Calculated properties

Within DD-r2SCANH, wurtzite magnesium selenide (P6₃mc, No. 186) (+3.6% biaxial strain in the (11-20) plane, other dimensions held) is found to have a calculated smallest valence-to-conduction band gap at the same k-point of 4.096 eV. In the lab, unstrained MgSe (zincblende, F-43m) shows a band gap of 4.0 eV.
ordered MgS₀.₅Te₀.₅ (P3m1, No. 156) was studied in DFT (PBEsol), where its calculated smallest valence-to-conduction band gap at the same k-point equals 1.448 eV.